- Sr₂ZrSnO₆ in No. 38: BLYP (remark: doubtful) volume 14.8 Å³/atom
- HgZnTe₂ in No. 156, uniaxially strained by +1.5% along [0001]: PET-OMat-S (machine-learned potential) volume 33.4 Å³/atom